DFT results

crystal & space group & case & lab value & functional & result \\
\hline
SrMo2O4(AsO4)2 & P21/c & - & - & HSE06 & formation energy -1.83 eV/atom \\
mullite-type Al$_{5}$O$_{6}$(BO$_{3}$) & - & - & bulk modulus = 148 GPa (ceramic, 99% dense) & r²SCAN & bulk modulus 174 GPa \\
orthorhombic BaYb$_{2}$O$_{4}$ & No. 62 & - & - & r²SCAN & density 8.67 g/cm³; energy above competing phases -9 meV/atom; cohesive energy 5.79 eV/atom \\
MgAl2Se4 & I-4 & - & - & r2SCAN+rVV10 & formation energy -1.15 eV/atom \\
tetragonal Mg$_{4}$Hg$_{11}$CoS$_{16}$ & No. 121 & - & - & HSE06 & computed band gap 1.57 eV \\
rhombohedral Li$_{3}$LuO$_{3}$ & No. 148 & - & - & HSE06 & formation energy -2.50 eV/atom \\
monoclinic Zr$_{2}$Ta$_{2}$C$_{3}$ & No. 12 & - & - & r²SCAN & shear modulus 150 GPa; Young's modulus 367 GPa \\
Y16Al15VO48 & P-1 & (1-11) surface & - & r²SCAN & surface energy 1.64 J/m2 \\
rhombohedral Ca$_{2}$SnBr$_{6}$ & No. 166 & - & - & G0W0 with spin-orbit coupling & computed band gap 3.87 eV \\
monoclinic RuNbO$_{4}$ & No. 12 & without spin polarization & - & r²SCAN & density 6.43 g/cm³; cohesive energy 6.02 eV/atom; states at Fermi level 0.581 per eV per atom \\
rhombohedral CdGa$_{2}$GeO$_{6}$ & No. 146 & - & - & r²SCAN & volume 10.4 Å³/atom \\
LiV2F6 & P42/mnm & - & - & r²SCAN & volume 11.2 Å³/atom \\
tetragonal Mo$_{2}$O$_{5}$ & No. 82 & - & - & r²SCAN & bulk modulus 170 GPa \\
inverse spinel Zn2SnO4 & Imma & - & - & r²SCAN & computed band gap 1.58 eV \\
monoclinic AgV(SO$_{4}$)$_{2}$ & No. 12 & - & - & r2SCAN+U & formation energy -1.63 eV/atom \\
orthorhombic BaHgSe$_{2}$ & No. 26 & element: Hg & - & r2SCAN+rVV10, harmonic & root-mean-square displacement of Hg along one axis at 298 K by r2SCAN 0.153 Å \\